When an In atom (with a share of the trapped electrons; neighbours O at 2.21, 2.25, 2.28, 2.28 and 2.35 Å; nearest metal Ga at 2.81 Å; 1.78 Å from the defect) at an O vacancy (charge 0; the missing O was bonded to 2 In and 1 Ga; nearest metals Ga at 1.6 Å, In at 1.8 Å, In at 2.4 Å, Ga at 3.3 Å and Zn at 3.4 Å) in amorphous InGaZnO4 (cooled at 3 K/ps) is calculated with HSE06 on r2SCAN geometries (remark: such values missed their lab check, which had only other elements; a learned potential made the glass; the sign means little, as η is near 1), the indium-115 quadrupolar coupling C_Q is 154 MHz and the EFG asymmetry parameter η is 0.97. When the reaction [C6H6N]* + Ru(tmm)(CO)3 → [C6H6N]Ru(tmm)(CO)2* + CO (Ru(tmm)(CO)3 = tricarbonyl(trimethylenemethane)ruthenium) at a full inhibitor layer of aniline (bound by aniline → C6H6N* + ½ H2; 4.5 per nm²), less one molecule per cell, on clean TiN(100) surface (1.78 nm² cell, gas at 10 Pa) is calculated with transition-state theory on r2SCAN+rVV10 (remark: not checked against measurements; an unconfirmed saddle; with estimated vibrations), the log10 of the prefactor of the reaction from the adsorbed state in s⁻¹ at 250 °C is 13.1 and the log10 k_fwd (k_fwd in s⁻¹, adsorbed reactant) at 250 °C is -9.6. When SiC(ads) → C(ads) + Si(ads) on Mo(321) is calculated with rev-vdW-DF2 (remark: this method missed its lab check), the forward barrier Ea,fwd, referenced to the adsorbed reactant is 0.65 eV. We ran PBEsol + Boltzmann transport with a constant mean free path on rhombohedral K₄Au₇Ge₂ in R3̄m (r2SCAN structure) (remark: the same calculation in r2SCAN missed its lab check) and found that its Hall carrier density at 295 K from the absolute value of the average Hall coefficient is 0.634 ×10²² cm⁻³ and its 295 K Hall mobility per nm of MFP is 2.40 cm2/V·s. When substitutional Al on the Rh site at the 1/2⟨110⟩ 60° dislocation in cubic Rh in Fm3̄m (Burgers vector 1/2⟨110⟩, line along ⟨110⟩, glide plane (111), one defect per 8.0 Å of line) is calculated with r2SCAN on PBEsol geometries (remark: this method missed its lab check in other metals), the defect–dislocation binding energy, positive for attraction is 0.20 eV. We ran r2SCAN+rVV10 on the etch step (*Si)2(*SiH)Si(NH2) + HF(g) + HF(g) → (*Si)2(*SiH)SiF + HF(g) + NH3(g) (HF replacing NH2, with a second HF as the proton's relay) on dimerized Si(100)-(2×1) with one NH₂ at the same end of every dimer in the row and one H at the opposite end (1.18 nm² cell) and found that its length of the newly formed Si–F bond in the product is 1.63 angstrom. When an isolated pair of neutral Rb and I atoms (lowest electronic state found, relative to the separate atoms) is calculated with scalar-relativistic ωB97M-V (remark: not checked against measurements), the potential energy of interaction with the atoms 2.2 Å apart is 2.158 eV, the potential energy of interaction with the atoms 2.4 Å apart is -0.779 eV and the potential energy of interaction with the atoms 2.6 Å apart is -2.363 eV. We ran r2SCAN-D4//ωB97X-D3(BJ) on the CF₂Cl + Cl channel of gas-phase CF₂Cl₂ dissociation (remark: not checked against measurements) and found that its BDE(0 K) is 3.32 eV. When the band of the Hf-Cl stretch of Cl bonded to Hf (one mode per cell) at the reacting site after the step O-HfCl3* + NH3 → O-HfCl2(NH2)* + HCl (earlier: HfCl4 binds at O-H and loses Cl as HCl) on α-cristobalite SiO2(101) with 4.9 single silanols per nm² (1.6 nm² cell) is calculated with DFT-PBEsol (remark: such values missed their lab check in r2SCAN+rVV10; the product may have lower forms; less sure, as it couples to atoms that were held), the wave number (harmonic) is 371 1/cm. When Ga-site-doped GaAs (F-43m) with 3.4×10²⁰ C atoms per cm³ (1.56% of that sublattice) (periodic array of neutral dopants, at the undoped r2SCAN lattice, no spin-orbit coupling) is calculated with LAK on r2SCAN geometries (remark: not checked against measurements; the conduction band edge is ill-defined), the change in energy on doping of the lowest level arising from the conduction band edge splitting is -0.769 eV, the spectral weight of the lowest level of the split conduction band edge is 19 %, the energy shift on doping of the second-lowest component of the split conduction band minimum is 0.086 eV and the unfolding weight of the second CBM sublevel in order of increasing energy is 74 %. We ran HSE06 on r2SCAN geometries on an O atom (bonded to 3 Ga; 2.85 Å from the defect) at an O vacancy (charge +2; the missing O was bonded to 3 Ga; nearest metals Ga at 2.0 Å, Ga at 2.1 Å, Ga at 2.5 Å, In at 3.0 Å and Ga at 3.3 Å) in amorphous indium-gallium oxide (1:5 In:Ga) (remark: such values missed their lab check; a learned potential made the glass) and found that its ¹⁷O quadrupole coupling C_Q (eQV_zz/h) is 5.86 MHz. We ran HISS on Sn_Ga near the a-Al₂O₃/a-InGaZnO₄ interface (2.5 Å into the amorphous InGaZnO4 from interface 1) (remark: one site in one model; shallow levels aren't counted) and found that its only stable charge state within the gap of amorphous InGaZnO₄ is 1 e. When an isolated neutral Co–Sn atom pair (lowest electronic state found, head-on collision, by centre-of-mass energy) is calculated with scalar-relativistic LDA (remark: not checked against measurements), the internuclear separation at closest approach for E = 1 eV is 1.747 angstrom, the internuclear separation at closest approach for E = 3 eV is 1.682 angstrom, the internuclear separation at closest approach for E = 10 eV is 1.536 angstrom, the internuclear separation at closest approach for E = 30 eV is 1.338 angstrom, the internuclear separation at closest approach for E = 100 eV is 1.090 angstrom and the internuclear separation at closest approach for E = 300 eV is 0.850 angstrom. When the gas-phase dissociation Co(SiH3)⁻ → Co + SiH3⁻ is calculated with ωB97M-V//ωB97X-D3(BJ) (remark: not checked against measurements; the double hybrid and the other functionals disagree; a ground state's spin is unsure), the 0 K dissociation energy is 1.97 eV. When an O atom (of a hydroxyl; neighbours In at 2.13 Å (which has 6 O), In at 2.16 Å (5 O), Ga at 2.28 Å (6 O); H at 0.985 Å; 0.99 Å from the defect) at interstitial H (charge +1; as a hydroxyl; nearest metals In at 2.6 Å, Ga at 2.8 Å, In at 2.8 Å, Ga at 3.0 Å and Ga at 3.0 Å) in amorphous indium-gallium oxide (1:1 In:Ga) (1 eV broadening, energy scale calibrated to ZnO's measured peak) is calculated with r2SCAN with half a core hole (remark: not checked against measurements; a learned potential made the glass), the oxygen K-edge photoabsorption cross section at peak 1 of 2 is 0.67 Mb and the O K-edge absorption cross section at the 2nd of 2 peaks is 1.52 Mb. When a (100) superlattice of anatase TiO2 and SiO2 (1 and 1 cation planes in turn, stress-free, space group P21/m, the ideal anatase cell's axes, single domain at 0 K and fixed strain) is calculated with r2SCAN+rVV10 with PBEsol's Born charges and ε∞ (remark: this method missed its lab check), the isotropic average of the static dielectric tensor is 14.2, the out-of-plane static dielectric constant is 15.3, the static dielectric constant along a is 15.4, the εb(0) is 16.6 and the static relative permittivity along the c axis is 10.7. When the etch step (*Ge)Si(OH)3 + H2O(g) → *GeH + Si(OH)4(g) (H2O breaking the last Si-Ge back bond; once the site has reacted with 2 H2O) on Si0.5Ge0.5(100)-(2×1), with one H on each dimer atom (at the Si that starts bonded to O at 1.63, O at 1.64, O at 1.64 and Ge at 2.39 Å, whose 2.39 Å bond breaks, 1.22 nm² cell) is calculated with HSE06-D3(BJ)//r2SCAN+rVV10 with a ωB97M-V cluster correction (remark: not checked against measurements; one random arrangement of the alloy), the E_ads = E(surface + reactant) − E(surface) − E(reactant) is -0.42 eV. We ran HSE06 on r2SCAN+rVV10 geometries on monoclinic (P21/c) ZrO2 with Si on 6.25% of the cation sites (clamped to the polar phase's (111) plane at +3% biaxial strain, in its own lowest orientation, one quasi-random Zr30Si2O64 cell) (remark: not checked against measurements) and found that its theoretical electronic band gap (counting any defect levels) is 5.20 eV. When the reactant complex of the gas-phase protolysis MoH2Cp2 + CH3OH → MoH(CH3O)Cp2 + H2 (singlet) is calculated with PBE0-D3(BJ)//ωB97X-D3(BJ) (remark: not checked against measurements), the enthalpy at 298 K with respect to the infinitely separated reactants is -29.8 kJ mol⁻¹. We ran ωB97M-V//ωB97X-D3(BJ) on the gas-phase dissociative electron attachment e⁻ + TeOF3 → TeOF2⁻ + F (remark: not checked against measurements) and found that its thermodynamic threshold (T = 0 K) is -0.18 eV. We ran DD-r2SCAN on a vacancy of N in β-Si3N4 in P63/m (on the N site with 3 Si neighbours at a mean 1.73 Å, net spin 0 μB at charge +3 and 1 μB at charge +2) (remark: one charge is never the lowest (negative U); from an extrapolated curve; such barriers missed their lab check, and real ones can be far lower) and found that its electron capture barrier Eb (classical, CCD, initial charge state q = +3) is 1.49 eV. We ran LAK ΔSCF on r2SCAN geometries on an O atom (neighbours Ga at 1.86 Å (which has 4 O), Ga at 1.86 Å (4 O), Zn at 2.06 Å (4 O); 2.3 Å from the defect) at an O vacancy (charge +2; the missing O was bonded to 1 In, 1 Ga and 1 Zn; nearest metals Ga at 2.3 Å, Zn at 2.4 Å, In at 2.5 Å, Ga at 2.7 Å and Zn at 3.2 Å) in amorphous In-Ga-Zn oxide (In:Ga:Zn = 1:3:6) (remark: not checked against measurements; a learned potential made the glass; without the cell's charged background, about 0.2 eV higher per unit of positive charge) and found that its XPS chemical shift ΔEb of the O 1s level relative to its mean in the defect-free film is 0.17 eV. We ran LC-ωPBE-D3(BJ)/SMD//B3LYP-D4 with no outer waters and a literature proton hydration energy on the aqueous equilibrium [PtCl2(OH)4]²⁻ + Cl⁻ + H⁺ ⇌ [PtCl3(OH)3]²⁻ + H2O (remark: not checked against measurements, and ωB97M-V/SMD's mean absolute error on binding constants is 8.1 log units) and found that its common logarithm of the reaction equilibrium constant at 25 °C is 15.4. We ran detailed balance with unit sticking on rev-vdW-DF2 on SiF3I adsorbed on Si-terminated MnP-type RhSi(011) (axes b < a < c) (remark: this method missed its lab check on binding energies) and found that its log10(kd/s⁻¹) for desorption at 200 °C is 11.9, its log10(kd/s⁻¹) for desorption at 300 °C is 12.5 and its log10(kd/s⁻¹) for desorption at 400 °C is 12.9. When the reaction O-H* + Ru(EtCp)(dmpd) → O-Ru(dmpd)* + EtCpH (Ru(EtCp)(dmpd) = (2,4-dimethylpentadienyl)(ethylcyclopentadienyl)ruthenium) on OH-terminated amorphous TiO₂ (4.1 OH nm⁻²) (1.46 nm² cell) is calculated with optB88-vdW//r2SCAN+rVV10 (remark: r2SCAN+rVV10 missed its lab check on barriers; one patch of a glass that a learned potential made), the activation energy from the adsorbed state is 1.49 eV and the apparent activation energy relative to the separated reactants is -0.18 eV. We ran transition-state theory on rev-vdW-DF2//r2SCAN+rVV10 on the reaction O-H* + Mo(NMe2)4 → O-Mo(NMe2)3* + HNMe2 (Mo(NMe2)4 = tetrakis(dimethylamido)molybdenum) on m-ZrO₂(1̄11) hydroxylated with 4.5 bridging OH nm⁻² (1.33 nm² cell, gas at 10 Pa) (remark: this method missed its lab check on sticking probabilities; a lower path may exist; includes a rearrangement of the surface; its electronic state is in doubt) and found that its Arrhenius parameter Ea for the rate constant from the adsorbed state at 250 °C is 0.31 eV and its log10 k_fwd (k_fwd in s⁻¹, adsorbed reactant) at 250 °C is 9.4. When Br loss from gas-phase SeO₂Br₂⁺ to give rearranged SeO₂Br⁺ is calculated with ωB97M-V//ωB97X-D3(BJ) (remark: not checked against measurements; the ion is at best metastable), the 0 K dissociation energy is -0.70 eV. We ran transition-state theory with Eckart tunneling on ωB97M-V//ωB97X-D3(BJ) on the gas-phase ligand exchange SiH3N(CH3)2 + Al(N(CH3)2)3 → SiH2(N(CH3)2)2 + AlH(N(CH3)2)2 (remark: not checked against measurements; a lower saddle may exist; overstated, as the saddle lies below the reactants) and found that its common logarithm of the high-pressure limiting rate coefficient in cm³ molecule⁻¹ s⁻¹ at 100 °C is -17.0, its common logarithm of the high-pressure limiting rate coefficient in cm³ molecule⁻¹ s⁻¹ at 200 °C is -17.0, its common logarithm of the high-pressure limiting rate coefficient in cm³ molecule⁻¹ s⁻¹ at 300 °C is -17.0 and its common logarithm of the high-pressure limiting rate coefficient in cm³ molecule⁻¹ s⁻¹ at 400 °C is -17.0. When an O atom (of a hydroxyl; neighbours In at 2.18 Å (which has 5 O), In at 2.25 Å (5 O), In at 2.29 Å (6 O); H at 1.007 Å; 1.01 Å from the defect) at interstitial H (charge +1; as a hydroxyl; nearest metals In at 2.5 Å, In at 2.7 Å, In at 2.7 Å, Ga at 2.8 Å and Ga at 2.9 Å) in amorphous indium-gallium oxide (3:1 In:Ga) is calculated with r2SCAN with a full core hole (remark: such values missed their lab check; a learned potential made the glass; includes a lasting rearrangement of the glass), the chemical shift of the O K absorption edge onset vs. the same atom with the defect absent is 1.86 eV and the O K-edge NEXAFS centroid shift referenced to the same atom without the defect is 1.50 eV. We ran a collision-limit estimate on CCSD(T)//PBE0-D3(BJ) on the gas-phase reaction AlH2(OtBu) → AlH2 + OtBu (remark: not checked against measurements) and found that its upper bound on log10(k∞/s⁻¹) at 200 °C is -36.1, its upper bound on log10(k∞/s⁻¹) at 300 °C is -26.6 and its upper bound on log10(k∞/s⁻¹) at 400 °C is -19.9. We ran rev-vdW-DF2 on a single substitutional Sb impurity in the surface plane of Nb(110) (remark: this method missed its lab check on pure metals) and found that its formation energy of substitutional Sb at the Nb site relative to SbH₃(g) − 3/2 H₂(g) and Nb(s) is -3.47 eV and its energy change on moving the impurity to this site from an equivalent site 4.6 Å below the surface is -1.17 eV. When the etch step *Al + *NH2 + HCl(g) → *Al-Cl + NH3(g) (HCl turning NH2 into NH3) on AlN(0001) surface with three quarters of its outermost Al atoms capped by NH₂ and the remainder by NH₃ (1.00 nm² cell) is calculated with r2SCAN+rVV10 (remark: not checked against measurements; the polar slab has an unscreened field), the E(separated products) − E(separated reactants) at the best site found is -1.08 eV and the reaction energy from separated reactants to adsorbed products is -1.03 eV.